Task: estimate the SOGGA result for C16H12N8Se2 (P-1, #2).
Answer: calculated band gap 1.91 eV

Task: estimate the rSCAN result for Bi2CN2O2 (P-3m1, #164) (+2.4% (10-10) biaxial strain, out-of-plane dimension fixed).
Answer: calculated band gap 2.24 eV

Q: What does rSCAN give for NaLuTe2 (R-3m)?
A: The calculated band gap is 1.60 eV.

Task: estimate the vdW-DF-cx result for In5AlP2As4 (P4mm).
Answer: calculated band gap 0.00 eV

Task: estimate the r2SCAN+D3(BJ) result for 1T-VS2 (P-3m1) (-1.5% biaxial strain in the (10-10) plane, other dimensions held).
Answer: calculated band gap 0.00 eV

Q: What does MGGAC give for YbPt (Pm-3m, #221) (+2.4% (111) biaxial strain, out-of-plane dimension fixed) (remark: 4f levels left out)?
A: The calculated band gap is 0.00 eV.

Q: What does PBE0@PBE give for calcite-type magnesium carbonate?
A: The calculated band gap is 7.97 eV.

Q: What does hybrid DFT (HSE06) give for Ni2Ag3 (I4/mmm, #139) (remark: doubtful: the cell isn't fully relaxed)?
A: The calculated band gap is 0.00 eV.